Simulation summary

We ran r2SCAN on the (101) surface plane of ordered Sr0.5Ca0.5MoO4 (I-4m2) (O termination above Mo, O and 2 O, from the bulk band edges) and found that its IP is 9.53 eV.
When the (010) surface plane of Ba3ZnAl4 (Pmmn) (Ba termination above Al) is calculated with r2SCAN, the direction-averaged surface stress (tensile positive) is 0.7 N/m.
We ran HSE06 on the (011) surface of RbGd2CuSe4 (Cmcm) (ending in Cu over Se and Se, from the bulk band edges) and found that its IP is 5.49 eV.
When the (101) surface of CaPd2F11 (I4/mcm) (ending in F over F) is calculated with r2SCAN (remark: The work function lies outside the usual range, so it may be wrong), the WF is 9.14 eV.
When P_{Se} in GaSe2 (P1) (Wyckoff position 1a at (0.5, 0.89, 0.24), chemical potentials most favourable to the defect) is calculated with r²SCAN+rVV10 with HSE06 band edges, the defect formation energy E^f for a mid-gap Fermi level is 0.84 eV.
We ran r²SCAN+rVV10 with HSE06 band edges on V_{Si} in Tl2SiS3 (P-1) and found that its number of unpaired electrons in the +2 charge state is 0.00, its number of unpaired electrons in the +1 charge state is 1, its number of unpaired electrons in the 0 charge state is 0.00, its number of unpaired electrons in the -2 charge state is 0.00 and its number of unpaired electrons in the -4 charge state is 0.00.
When N_{O} in spinel zinc indate (Fd-3m) is calculated with HSE06, the donor level (+/0) above E_v is 1.17 eV, the donor level (+/0) below E_c is 1.78 eV, the acceptor level (0/-) above E_v is 1.96 eV and the acceptor level (0/-) below E_c is 0.99 eV.
We ran r2SCAN on a self-trapped hole in orthorhombic cordierite Mg2Al4Si5O18 and found that its polaron self-trapping energy is 0.89 eV, its energy level above the valence band maximum is 2.36 eV, its lattice distortion energy is 1.47 eV and its hopping barrier is 0.42 eV.
We ran HSE06 on the H_{i}-V_{Si} complex in beta-silicon carbide (remark: v_Si–H_i(+1) can rearrange into a lower defect; v_Si–H_i can rearrange into a lower defect) and found that its donor level (+/0) above E_v is 0.03 eV and its donor level (+/0) below E_c is 2.19 eV.
We ran r2SCAN on a random alloy of Mo3.75Ta1.25Si3 (I4/mcm) and found that its E_f is -0.46 eV atom⁻¹.
When Cu_{i} in delafossite copper scandium oxide (R-3m) is calculated with HSE06, the donor level (+/0) above E_v is 2.80 eV, the donor level (+/0) below E_c is 0.80 eV, the acceptor level (0/-) above E_v is 3.19 eV and the acceptor level (0/-) below E_c is 0.41 eV.
When the (001) surface plane of La3NiSi3 (Imm2) (La termination above Si and Ni and, on the other side, La termination above Si and Si) is calculated with r2SCAN, the averaged surface energy E_surf is 0.60 J/m² and the average isotropic surface stress (positive = tensile) is 1.3 N/m.
When NaUBr4 (C2/m) is calculated with r²SCAN+rVV10, the U–Br nearest-neighbor distance is 2.86 Å and the Na–Br nearest-neighbor distance is 2.95 Å.
When the (110) surface plane of Yb2MgSi2 (P4/mbm) (half a plane of Mg termination above Yb) is calculated with r2SCAN, the E_surf is 1.22 J/m².
When the (20-1) surface of Ni2CoSe4 (C2/m) (ending in Se over Ni) is calculated with r2SCAN, the outward relaxation of surface Se atoms relative to the slab center is 0.00 Å.
When Ag_{Hg} in metacinnabar (mercury sulfide) is calculated with r²SCAN+rVV10 with HSE06 band edges, the acceptor level (0/-) above E_v is 0.11 eV and the acceptor level (0/-) below E_c is 0.28 eV.
We ran HSE06 on a random alloy of Ag1.25Cu0.75CdSiS4 (Pmn21) and found that its computed band gap is 2.22 eV.
When the (100) surface plane of In2Se5 (I4/m) (2 Se termination above In2Se, from the bulk band edges) is calculated with r²SCAN+rVV10, the IP is 6.35 eV.
When F on Te's site in In2TeSe2 (I41md) is calculated with HSE06, the transition level (+/-) above E_v is 1.28 eV and the transition level (+/-) below E_c is 0.93 eV.
When the (001) surface plane of Sr2BiGaO6 (I4/m) (Sr2O2 termination above BiGaO4, from the bulk band edges) is calculated with r2SCAN, the conduction band minimum below the vacuum level is 3.26 eV.
When the (010) surface plane of AgInTeSe (Cc) (InTeSe termination above Ag) is calculated with r²SCAN+rVV10, the E_surf is 0.42 J/m².
When the (11-1) surface of Ba3IrO6 (C2/m) (ending in O over Ba, from the bulk band edges) is calculated with r2SCAN, the conduction band minimum below the vacuum level is 2.77 eV.
We ran r²SCAN with HSE06 band edges on N on P's site in hexagonal Li3P (P63/mmc) (in the growth that favours it most) and found that its formation energy in the 0 charge state with the Fermi level at the valence band maximum is 0.66 eV.
When the (1-10) surface of Zn3(HPO4)(SeO3)2·H2O (P-1) (ending in O over half a plane of O, half a plane of Se, H, half a plane of O, ZnSe, O and O, from the bulk band edges) is calculated with HSE06, the conduction band minimum below the vacuum level is 2.54 eV.